Simulation summary

bare (0001) face of ruthenium, reaction HfCp(NMe2)3 → Hf(C5H5)(NMe2)2* + NMe2* (HfCp(NMe2)3 = (cyclopentadienyl)tris(dimethylamido)hafnium) at a full inhibitor layer of acetic acid (bound by AcOH → C2H3O2* + ½ H2; 7.6 per nm²), less one molecule per cell,, 1.57 nm² periodic slab, gas held at 10 Pa by transition-state theory on r2SCAN+rVV10 (remark: not checked against measurements; from a constrained structure, not a true saddle; with estimated vibrations) => log10(ν / s⁻¹) of the reaction out of the adsorbed state at 250 °C 8.4, log10 of the rate constant from the adsorbed state in s⁻¹ at 250 °C -33.1
amorphous Si3N4 with 4.3 NH2 and 4.3 NH per nm², reaction N-H* + MoO2(acac)2 → N-MoO(OH)(acac)2* (MoO2(acac)2 = bis(acetylacetonato)dioxomolybdenum), 2.33 nm² cell, gas at 10 Pa by transition-state theory on r2SCAN+rVV10 (remark: this method missed its lab check on sticking probabilities; its edge-sharing tetrahedra may be unusually reactive; one patch of a glass that a learned potential made; the slab has a lower form; with estimated vibrations) => log10(ν / s⁻¹) of the reaction out of the adsorbed state at 250 °C 12.6, log10 of the rate constant from the adsorbed state in s⁻¹ at 250 °C 5.0
bare Cu(111), reaction HfCp(NMe2)3 → Hf(C5H5)(NMe2)2* + NMe2* (HfCp(NMe2)3 = (cyclopentadienyl)tris(dimethylamido)hafnium) at a full inhibitor layer of pyridine (bound by pyridine → C5H4N* + ½ H2; 4.7 per nm²), less one molecule per cell,, 1.48 nm² cell, gas at 10 Pa by transition-state theory on r2SCAN+rVV10 (remark: not checked against measurements; from a constrained structure, not a true saddle; with estimated vibrations) => log10(ν / s⁻¹) of the reaction out of the adsorbed state at 250 °C 9.8, log10 of the rate constant from the adsorbed state in s⁻¹ at 250 °C -20.1
amorphous SiO2 with 4.1 OH per nm², reaction OH* + APTES → C9H22NO3Si* + H2O (APTES = (3-aminopropyl)triethoxysilane), 1.45 nm² cell, gas at 10 Pa by transition-state theory on r2SCAN+rVV10 (remark: this method missed its lab check on sticking probabilities; a lower path may exist; one patch of a glass that a learned potential made; the slab has a lower form; with estimated vibrations) => log10(ν / s⁻¹) of the reaction out of the adsorbed state at 250 °C 12.9, log10 of the rate constant from the adsorbed state in s⁻¹ at 250 °C -3.1